{"formula": "HfZrS2Se2", "case": "sheet", "xc": "PBEsol", "E_vac − E_VBM [eV]": 5.77}
{"formula": "(110)-oriented Sr2Zr3O8 surface", "sg": "C2/m", "case": "16.9 Å thick", "xc": "rigid-ion Morse (force field)", "γ_surf [J/m^2]": 1.37}
{"formula": "Sc4Co3Cu", "sg": "P4/mmm", "xc": "N12", "density of states N(E) averaged over approximately EF ± 0.4 eV [states/eV per atom]": 0.645, "degree of spin polarisation around EF [%]": 0.82, "maximum site-projected spin moment [μ_B]": 0.140}
{"formula": "(001)-oriented BaSO4 surface", "sg": "Pnma", "case": "7.1 Å thick", "xc": "r2SCAN+D3(BJ)-ATM", "CBM depth below vacuum [eV]": 0.91}
{"formula": "ordered Si0.5Ge0.125Sn0.375", "sg": "Amm2", "xc": "HSE06", "calculated ε(lowest unoccupied) − ε(highest occupied) [eV]": 0.079}
{"formula": "AgCd2AlS4", "sg": "Ama2", "xc": "r2SCAN+D3(BJ)", "remark": "doubtful: it includes the strain energy of another functional's geometry", "formation energy per atom [eV/atom]": -0.82}
{"formula": "(001)-oriented Fe2IrRh6 surface", "sg": "C2/m", "case": "6.4 Å thick", "xc": "LDA", "density of states N(E) averaged over approximately EF ± 0.2 eV [states/eV per atom]": 1.714, "degree of spin polarisation around EF [%]": -5.01, "maximum site-projected spin moment [μ_B]": 2.941}
{"formula": "RbH2SeI", "sg": "Pmma", "case": "Na_Rb center, 1/8 substitution", "xc": "PBEsol", "remark": "doubtful: it relaxed to a cell whose proportions differ from the given one's by over 8%", "substitution energy [eV]": 0.70}
{"formula": "(100)-oriented CaCuSn surface", "sg": "P4/nmm", "case": "8.9 Å thick", "xc": "SOGGA", "calculated band gap [eV]": 0.00}
{"formula": "1T-TaS2", "sg": "P-3m1", "experimental value": "TaS2 (phase not stated): formation enthalpy -354 kJ/mol, or -1.223 eV/atom (298.15 K)", "xc": "r²SCAN", "remark": "doubtful: it includes the strain energy of another functional's geometry", "formation energy per atom [eV/atom]": -1.18}
{"formula": "Mg2Pt4AlSi3", "sg": "P-4m2", "case": "Al_Mg (q = 0) center, calculated in a cell of 40 atoms", "xc": "HSE06", "density of states N(E) averaged over approximately EF ± 0.4 eV [states/eV per atom]": 0.332}
{"formula": "CrSeI", "sg": "Pmmn", "case": "2D form, 1-layer slab", "xc": "HLE17", "net magnetic moment μ [μ_B/atom]": 1.00}
{"formula": "AlSiTe", "sg": "R-3m", "case": "2D form, thickness of 2 layers", "xc": "HISS+SOC", "E_vac − E_VBM [eV]": 5.27}
{"formula": "SrMgAlSn2", "sg": "I-4m2", "case": "Sn_i (q = 0) center, calculated in a cell of 45 atoms", "xc": "vdW-DF-C09", "density of states N(E) averaged over approximately EF ± 0.4 eV [states/eV per atom]": 0.362}
{"formula": "(110)-oriented Sc2CoIn surface", "sg": "P4/mmm", "case": "6.7 Å thick", "xc": "r²SCAN", "γ_surf [J/m^2]": 1.44}
{"formula": "Ba2CuAsO", "sg": "P2_1/m", "xc": "AM05", "remark": "doubtful: it includes the strain energy of another functional's geometry", "formation energy per atom [eV/atom]": -1.36}
{"formula": "(110)-oriented Zr3Pd5 surface", "sg": "P4/mmm", "case": "4.9 Å thick", "xc": "r²SCAN", "density of states N(E) averaged over approximately EF ± 0.2 eV [states/eV per atom]": 0.779}
{"formula": "Ba2Au7Sn", "sg": "P-4m2", "case": "Ge_Sn center, 1/4 substitution", "xc": "r2SCAN+SOC", "density of states N(E) averaged over approximately EF ± 0.4 eV [states/eV per atom]": 0.344}
{"formula": "V5Pt4Pd", "sg": "P4/mmm", "case": "Au_Pt center (site 2 of 2), Au doping level: 25%", "xc": "HSE03", "density of states N(E) averaged over approximately EF ± 0.4 eV [states/eV per atom]": 0.576}
{"formula": "Pd3In", "sg": "Pmmn", "case": "(100) surface, 9.2 Å film", "xc": "PBEsol", "γ_surf [J/m^2]": 1.41}
{"formula": "Sr2ZnWO6", "sg": "I4/m", "case": "Sc_Sr center, 1/6 substitution", "xc": "r²SCAN", "remark": "doubtful: the cell's symmetry or starting geometry may have kept it from a lower structure", "avg. dopant–NN distance (12 neighbors) [Å]": 2.711}
{"formula": "RaSb2O6", "sg": "P-31m", "xc": "PBEsol", "θD from the mean sound velocity [K]": 328.4}
{"formula": "Mg2Ag2In", "case": "(100)-oriented slab, approximately 8 Å thick, indexed in the unit cell of the ordered structure", "xc": "HSE06", "workfunction [eV]": 3.83}
{"formula": "PdCuSn", "sg": "I4/mmm", "xc": "r²SCAN", "density of states N(E) averaged over approximately EF ± 0.4 eV [states/eV per atom]": 0.353}